First-principles data

| formula | theory | activation barrier E_a for the diffusion jump [eV] |
|---|---|---|
| sulfur jump along Si(IV)-O-Si(IV) in amorphous SiO2 model B (across bridge 26, Si-O-Si bond angle of 136°) | HSE06 (CP2K, on relaxed structures) | 0.34 |
| O–Si(IV)–O jump of carbon around site 100 (∠Si–O–Si = 144° and 140°) in model A of amorphous SiO2 strained by +0.2% | HSE06 (CP2K, on relaxed structures, arrangements: 3, mesh: 1, test path: True) | 2.44 |
| Sb hopping along Si⁰-Si²⁺-O at a Si(110)/SiO2 interface, model A (entry 66: Si-Si 2.34 Å, Si-O-Si 151°) | PET-MAD (a learned potential, repeats: 2x2x1) | 1.03 |
| Si⁰→Si¹⁺→O diffusion step of boron at the (001)-oriented Si/SiO2 boundary (interface model B, entry no. 66, Si–Si = 2.44 Å, Si–O–Si = 167°) at net charge +1 | r2SCAN (CP2K, relaxed) | 1.09 |
| Si hopping along O-Si⁴⁺-O at a Si(001)/SiO2 interface, model A (around 18: Si-O-Si 144° and 154°) | HSE06 (VASP, on relaxed structures, cutoff ev: 600, fock grid: Normal, force limit: 0.02, mesh: 3) | 2.00 |